hexagonal TiOs₃SiB [P-62m] was studied in DFT-r2SCAN, where its formation energy equals -0.50 eV per atom.
Within DFT-r2SCAN, GdYbTh2Si8 [P6/mmm] is found to have a formation energy of -0.58 eV per atom.
hexagonal LiPuO₃ [P6₃/mmc] was studied in DFT-r2SCAN, where its volume equals 11.4 Å³ per atom.
rhombohedral Mg₂InCr₃S₈ [R-3m] was studied in DFT-r2SCAN, where its magnetic moment equals 0.00 μB per atom.